Computed values

At the MACE-MPA-0 (machine-learned potential) level, Pt5Zn3 (Cmmm) (-2% uniaxial strain along [001]) shows a strain energy per atom of 2.359 meV/atom and a uniaxial stress (tension positive) of -2.462 GPa.

According to EAM (force field), Ta7Ti (P4/mmm) ([001] axis strained uniaxially by +2%) has a strain energy per atom of 2.772 meV/atom and a uniaxial stress (tension positive) of 2.557 GPa.

At the rev-vdW-DF2 level, silicon diselenide (P-3m1) ([11-20] axis strained uniaxially by -2%) shows a strain energy per atom of 4.251 meV/atom and a uniaxial stress (tension positive) of -3.154 GPa.

At the SevenNet-l3i5 (machine-learned potential) level, Al4SiC4 (P63mc) ([0001] axis strained uniaxially by -2%) shows a strain energy per atom of 4.339 meV/atom and a uniaxial stress (tension positive) of -5.991 GPa.

According to EAM (force field), Mo8Ta (I4/mmm) (+0.5% (100) biaxial strain) has a strain energy per atom of 1.133 meV/atom and a mean in-plane stress (negative in compression) of 2.283 GPa.

According to PET-OMat-S (machine-learned potential), NiPtCoFe (Pmmm) (+1% (001) biaxial strain) has a strain energy per atom of 2.058 meV/atom and a mean in-plane stress (negative in compression) of 2.598 GPa.

At the MACE-MPA-0 (machine-learned potential) level, Zr3NO (R-3) (+3.38% [1-100]/[0001] shear strain) shows a strain energy per atom of 4.389 meV/atom and a τ of 2.795 GPa.

According to PET-OMAD-S (machine-learned potential), AlY3La4O12 (P-1) (+2.4% (100) biaxial strain) has a strain energy per atom of 8.708 meV/atom and a mean in-plane stress (negative in compression) of 3.827 GPa.

According to rev-vdW-DF2, ordered BiSbS0.5Te2.5 (R3m) ([11-20] axis strained uniaxially by +2%) has a strain energy per atom of 1.886 meV/atom and a uniaxial stress (tension positive) of 0.937 GPa.

At the DFT (PBEsol) level, Ga3ZnNi4La2 (P-4m2) (+2.4% axial strain along [110] at fixed cross-section) (remark: doubtful) shows a strain energy per atom of 2.961 meV/atom.

At the DFT (r2SCAN) level, B7As3Sb4 (R3) (-3.6% (0001) biaxial strain) (remark: doubtful: two programs disagree under PBEsol) shows a strain energy per atom of 44.60 meV/atom.

According to GFN1-xTB (tight binding), InGa3P4 (P3m1) (-2% biaxial strain in the (10-10) plane) has a strain energy per atom of 8.580 meV/atom and a mean in-plane stress (negative in compression) of -3.040 GPa.

According to PET-OMat-S (machine-learned potential), Sn4Pt (Ccce) ([100] axis strained uniaxially by -0.5%) has a strain energy per atom of 0.124 meV/atom and a uniaxial stress (tension positive) of -0.326 GPa.

At the DFT-LDA level, bismuth oxyselenide (I4/mmm) ([100] axis strained uniaxially by -1.5%) shows a strain energy per atom of 1.687 meV/atom and a uniaxial stress (tension positive) of -1.924 GPa.

According to PET-MAD-S 1.6 (machine-learned potential), AlGa4In2Sb7 (R3m) (+3% (11-20) biaxial strain) has a strain energy per atom of 15.89 meV/atom and a mean in-plane stress (negative in compression) of 2.675 GPa.

At the DFT (PBEsol) level, LiAs3O8 (C2/m) (-1.5% biaxial strain in the (001) plane) shows a strain energy per atom of 4.214 meV/atom and a mean in-plane stress (negative in compression) of -3.475 GPa.

At the MACE-MPA-0 (machine-learned potential) level, Ni7Co (Fm-3m) (-1.5% (001) biaxial strain) shows a strain energy per atom of 4.507 meV/atom and a mean in-plane stress (negative in compression) of -4.580 GPa.

According to DFT (r2SCAN), W3Sr2O8 (C2/m) (under biaxial strain of -3.6% in the (010) plane, other dimensions fixed) (remark: doubtful) has a strain energy per atom of 45.26 meV/atom.

According to DFT (r2SCAN), Ga4CaO7 (C2/c) (+4.5% [100]/[010] shear strain) has a strain energy per atom of 1.906 meV/atom and a τ of 0.948 GPa.

According to SevenNet-0 (machine-learned potential), ScHf2VC4 (P2/m) (-3% biaxial strain in the (010) plane) has a strain energy per atom of 27.95 meV/atom and a mean in-plane stress (negative in compression) of -13.26 GPa.

According to hybrid DFT (HSE06), cubic Hf3N4 (I-43d) (+2.4% uniaxial strain along [111]) (remark: doubtful) has a strain energy per atom of 5.302 meV/atom.

At the MACE-MPA-0 (machine-learned potential) level, palmierite-type strontium orthovanadate ([1-100] axis strained uniaxially by +1.5%) shows a strain energy per atom of 0.685 meV/atom and a uniaxial stress (tension positive) of 0.975 GPa.

According to PET-OMat-S (machine-learned potential), Cd3PbSeTe3 (Pmm2) (under biaxial strain of +1% in the (001) plane, other dimensions fixed) has a strain energy per atom of 1.552 meV/atom and a mean in-plane stress (negative in compression) of 0.648 GPa.

According to DFT (r2SCAN), MgCaRb2Sb2 (P-4m2) ([001] axis strained uniaxially by +0.5%) has a strain energy per atom of 0.067 meV/atom and a uniaxial stress (tension positive) of 0.128 GPa.

According to DFT (PBEsol), a nanosheet of tungsten disulphide (-1% equibiaxial in-plane strain) has a strain energy per atom of 3.673 meV/atom and an average in-plane stress σ2D (+ tensile, − compressive) of -1.942 N/m.

At the PET-OMAD-S (machine-learned potential) level, KSrCO3F (P-6m2) (-1% biaxial strain in the (0001) plane) shows a strain energy per atom of 1.201 meV/atom and a mean in-plane stress (negative in compression) of -1.250 GPa.

According to PET-OMAD-S (machine-learned potential), cadmium metaniobate (C2/m) (-3.6% (001) biaxial strain) has a strain energy per atom of 23.48 meV/atom and a mean in-plane stress (negative in compression) of -7.720 GPa.

At the PET-MAD-S 1.6 (machine-learned potential) level, PbCs2Te2 (Ibam) (-2.4% (001) biaxial strain) shows a strain energy per atom of 5.617 meV/atom and a mean in-plane stress (negative in compression) of -0.764 GPa.

At the PET-OMat-S (machine-learned potential) level, ZrAl3-type InPd3 (I4/mmm) ([001] axis strained uniaxially by +1%) shows a strain energy per atom of 0.314 meV/atom and a uniaxial stress (tension positive) of 0.638 GPa.

According to DFT (r2SCAN), indium(III) fluoride (R-3c) (-2% (0001) biaxial strain) (remark: doubtful: the pseudopotential, basis or grid may have caused an error) has a strain energy per atom of 1.832 meV/atom and a mean in-plane stress (negative in compression) of -0.518 GPa.

According to SCAN+rVV10, SiN2 (Pa-3) (+2.4% (001) biaxial strain) has a strain energy per atom of 20.34 meV/atom and a mean in-plane stress (negative in compression) of 18.30 GPa.

According to PET-OMat-S+D3(BJ) (machine-learned potential), C14H18Au2Cl4N2 (C2/m) (+1.5% (001) biaxial strain) has a strain energy per atom of 0.519 meV/atom and a mean in-plane stress (negative in compression) of 0.371 GPa.